First-principles data

crystal, case, functional, remark, result
surface-hydroxylated m-ZrO2(-111) (4.5 OH_br/nm²), "C atom (in C5H7O2; bonded to O and 2 C; one of 2 alike) of reacted acetylacetone (enol) (split into C5H7O2 (on Zr) and H (on O)), coverage = 0.75/nm2", r2SCAN ΔSCF on r2SCAN+rVV10 geometries, not checked against measurements; other products may be lower, "initial-state part of the C 1s shift (relative to C bonded to O and 2 C in gaseous Hacac, C-O 1.25 Å, C-C 1.43 to 1.50 Å) 0.30 eV"
a-Si3N4 carrying 4.3 F and 4.3 NH per square nanometre, "C atom (in CO; bonded to O, and to N and Si of the surface) of reacted CO (inserted into a surface Si-N bond), coverage = 0.86/nm2", r2SCAN ΔSCF on r2SCAN+rVV10 geometries, "not checked against measurements; one small patch, and a learned potential made the glass; the surface is metastable, as it has a lower form; other products may be lower", "C 1s BE shift, initial-state part (reference: C bonded to O in gas-phase CO) -0.61 eV"
hydroxyl-terminated hexagonal La2O3(0001) with a surface OH density of 10.0 nm⁻², "C atom (in C2H6AlO; bonded to 2 H, C and Al) of the adsorbed product of the step O-AlEt2* + H2O → O-AlEt(OH)* + C2H6 (earlier: AlEt3 monomer binds at O-H and loses Et as C2H6), coverage = 0.83/nm2", r2SCAN ΔSCF on r2SCAN+rVV10 geometries, "not checked against measurements; one of several forms of this termination; the surface is metastable, as it has a lower form; the product may have lower forms", "initial-state contribution to the C 1s core-level shift relative to C bonded to 2 H, C and Al in gaseous AlEt3 -0.70 eV"
"dehydrated a-SiO2 surface carrying free OH groups (1.4 per nm²) alongside strained, exposed Si atoms", "C atom (in CH3O; bonded to 3 H and O) of reacted SiPh(OMe)3 (split into C8H11O2Si (on O) and CH3O (on Si)), coverage = 0.69/nm2", r2SCAN ΔSCF on r2SCAN+rVV10 geometries, "not checked against measurements; one small patch, and a learned potential made the glass; the surface is metastable, as it has a lower form; other products may be lower", initial-state part of the C 1s shift (relative to C bonded to 3 H and O in gaseous SiPh(OMe)3) 0.07 eV
Ir(111) surface with a 1/4 ML (2×2) oxygen overlayer in fcc hollow sites, "C atom (bonded to H and 2 C; one of 4 alike) of intact adsorbed benzotriazole, coverage = 0.98/nm2", r2SCAN ΔSCF on r2SCAN+rVV10 geometries, not checked against measurements, "initial-state part of the C 1s shift (relative to C bonded to H and 2 C in gaseous benzotriazole, a mean over 4 such atoms, after adding the adsorbate-free surface's work function) 1.38 eV"
uncovered (111) face of copper, "C atom (bonded to 3 H and O; one of 4 alike) of intact adsorbed Ge(OMe)4, coverage = 1.14/nm2", r2SCAN ΔSCF on r2SCAN+rVV10 geometries, "not checked against measurements; at best metastable, as a reacted form is lower", "initial-state part of the C 1s shift (relative to C bonded to 3 H and O in gaseous Ge(OMe)4, after adding the adsorbate-free surface's work function) 0.38 eV"